Within DFT-r2SCAN, orthorhombic FeCo$_2$B [Pnma, No. 62] is found to have a formation energy E$_f$ of the most favorable swap defect between two different elements of 0.19 eV.

BaSrCdMoO6 [P21] was studied in r2SCAN+rVV10, where its effective mass of electrons equals 3.04 m_e.